Calculated properties

With DFT (PBEsol), we obtain for InBiO4 [#13] (ε_biax = -1.5% in the (001) plane) a lowest optical phonon frequency at Γ (imaginary shown as negative) of 98.50 cm^-1.
Calculations on Ti6AlGaC2 [#225] with HSEsol yield a mean density of states in a window of roughly ±0.4 eV centred on E_F of 0.448 states/eV per atom.